Hg4Zn3Te7 in R3m, No. 160 (14% unlike-species pairs, R3m ordering) was studied in r²SCAN (remark: doubtful: the gap is so narrow that the bands may be crossed or inverted), where its calculated minimum vertical band gap equals 0.025 eV. Within HSE, Sr4PbO5 in I4, No. 79 is found to have a calculated minimum vertical band gap of 3.980 eV. Rb2MnF4 in I4/mmm was studied in GGA-PBEsol, where its elastic stiffness c44 equals 15.45 GPa, its maximum local spin moment equals 4.445 μ_B and its longitudinal sound speed in the polycrystalline material equals 4.156 km s⁻¹. PdNiF6 in R-3 (spins 90° spiral) was studied in GGA-PBEsol, where its net magnetization equals 0.00 μB/atom. Measurements on PdNiF6 (LiSbF6 type, R-3) find a saturation moment per atom of 0.177 μB (4.2 K, magnetization vs 1/H). CAl4Cl6O in R3m (at 1 GPa) was studied in PET-MAD-S 1.6+D3(BJ) (machine-learned potential), where its volume per atom equals 24.3 Å^3/atom. C9H7N5 in P-1, No. 2 (under 4.5 GPa pressure) was studied in DD-r2SCANH, where its calculated minimum vertical band gap equals 5.703 eV. Within HSEsol, Hf5Os4Co in P4/mmm, No. 123 (+3% biaxial strain parallel to (001), zero out-of-plane strain) is found to have a calculated VBM–CBM gap of 0.00 eV. Within r2SCAN+rVV10, CaSnCl4 in C2/m, No. 12 (+1.2% (100) biaxial strain) is found to have a volume per atom of 28.7 Å^3/atom.